Computed values

La2Pd2BiSb (P3m1) by r²SCAN => V/N 26.0 Å³/atom
Sr(OH)F (Cm) by DD-r2SCANH with spin-orbit coupling => calculated Eg 9.47 eV
K4CaAs2 (P-4m2) by r²SCAN => V/N 31.3 Å³/atom
CsLiZnS2 (I-4m2) by r²SCAN => r2SCAN high-frequency relative permittivity 4.29